An F atom (bonded to 2 Zr of the surface) of reacted NF3 (split into NO (with O from the slab, with no bond to the surface) and 3 × F (on Zr)) on clean monoclinic ZrO2(-111) slab (coverage 0.75 per nm²) was studied in r2SCAN ΔSCF on r2SCAN+rVV10 geometries (remark: not checked against measurements; other products may be lower), where its ΔEB(F 1s) relative to N-bonded F in NF3 gas equals -4.71 eV, its F 1s initial-state shift vs. N-bound F in NF3(g) equals -2.68 eV and its electronic relaxation part of the fluorine 1s XPS shift, referenced to F attached to N in NF3 vapour equals -2.03 eV. An F atom (in F3Ge; bonded to Ge; one of 3 alike) of reacted GeF4 (split into F3GeHO (with OH from the slab, with no bond to the surface) and F (on Si)) on α-cristobalite SiO2(101) with 4.9 single silanols per nm² (coverage 0.61 per nm²) was studied in r2SCAN ΔSCF on r2SCAN+rVV10 geometries (remark: not checked against measurements; other products may be lower), where its ΔEB(F 1s) relative to Ge-bonded F in GeF4 gas equals -1.62 eV, its F 1s initial-state shift vs. Ge-bound F in GeF4(g) equals -0.84 eV and its electronic relaxation part of the fluorine 1s XPS shift, referenced to F attached to Ge in GeF4 vapour equals -0.78 eV. Within r2SCAN ΔSCF on r2SCAN+rVV10 geometries, an F atom (bonded to Si of the surface) of reacted SiMe3F (split into C3H9Si (on Si) and F (on Si)) on bare Si(100) in the p(2×2) buckled-dimer reconstruction (coverage 0.85 per nm²) (remark: not checked against measurements; other products may be lower) is found to have a core-level F 1s binding-energy shift (relative to F bonded to Si in gaseous SiMe3F) of -1.39 eV, an initial-state part of the F 1s shift (relative to F bonded to Si in gaseous SiMe3F) of 1.00 eV and a final-state (screening) part of the F 1s shift (relative to F bonded to Si in gaseous SiMe3F) of -2.39 eV. Within PBEsol ΔSCF on r2SCAN+rVV10 geometries, an F atom (bonded to Si) of intact adsorbed SiF4 on amorphous Al2O3 with 7.2 F per nm² (coverage 0.90 per nm²) (remark: not checked against measurements; one small patch, and a learned potential made the glass; the surface is metastable, as it has a lower form; at best metastable, as a reacted form is lower; a bond of the surface opens) is found to have a ΔEB(F 1s) relative to Si-bonded F in SiF4 gas of -1.30 eV. Within r2SCAN ΔSCF on r2SCAN+rVV10 geometries, an F atom (bonded to Xe) of intact adsorbed XeF2 on hydroxylated monoclinic HfO2(-111), with 2.3 terminal OH and 2.3 bridging OH per nm² (coverage 0.76 per nm²) (remark: not checked against measurements; at best metastable, as a reacted form is lower; less sure, as electrons probably drifted into a level that the hole pulls down) is found to have a ΔEB(F 1s) relative to Xe-bonded F in XeF2 gas of -1.08 eV and an electronic relaxation part of the fluorine 1s XPS shift, referenced to F attached to Xe in XeF2 vapour of -1.90 eV.